Calculated properties

[r²SCAN] Ta2WMn (P4/mmm): elastic constant C13 = 166.9 GPa, elastic constant C33 = 417.3 GPa, elastic constant C44 = 80.03 GPa, ν_VRH = 0.338, longitudinal sound velocity vl (polycrystalline) = 4.845 km/s, aggregate shear-wave velocity VS = 2.399 km/s
[r²SCAN] YFe₄As₂ (yttrium iron arsenide) (P4₂/mnm, No. 136), (100) surface plane, film thickness 3.6 Å (remark: doubtful): surface energy = 1.6 J/m^2
[GGA-PBEsol] MgPdF₄ (magnesium palladium fluoride), (010)-cut slab, film thickness ca. 13 Å, Miller indices {110} referred to the underlying tetragonal lattice: lattice constant a = 3.376 Å, b-axis lattice constant = 6.621 Å, mean nearest-neighbor separation = 1.989 Å, thickness t measured between outermost atomic centres = 12.28 Å
[r2SCAN+D3(BJ)] Sb8Se3 (C2/m), Te substituting for Se (3-fold site), 1 in 9: DOS within ~0.4 eV of EF = 0.146 states/eV per atom
[rVV10] orthorhombic plumbous oxide, iridium substitutional on lead (IrPb), 1 out of 16 (remark: doubtful): calculated max. energy gap near EF = 0.622 eV; vs experimental value: undoped PbO (massicot (β), Pbcm): band gap 2.8 eV (approximate value)
[DFT-LDA] 2H-elemental silicon, substitutional tellurium impurity (TeSi), 1 out of 72 (remark: doubtful: it includes the strain energy of another functional's geometry): substitution energy E_sub = 1.5 eV
[r²SCAN] CaRh2GeP (I4mm): DOS within ~0.2 eV of EF = 0.499 states/eV per atom
[r²SCAN] Pt₅GaP (platinum gallium phosphide) (P4/mmm, No. 123), neutral gallium-on-platinum antisite defect (GaPt) (11-fold site), 28-atom supercell, referenced to the pure elements: E_form = 0.7 eV